With WC, we obtain for SmCo2Al3 (P6/mmm, hexagonal) (+1.5% isotropic strain within the (0001) plane) a calculated band gap of 0.00 eV.
Calculations on ordered Hf0.25Zr0.25Ti0.5O2 (I-4m2, tetragonal) with DFT (PBE) yield a lattice constant a of 6.826 Å, a lattice constant c of 6.417 Å, a density of 5.482 g/cm³ and a mean distance to the nearest neighbour of 1.860 Å.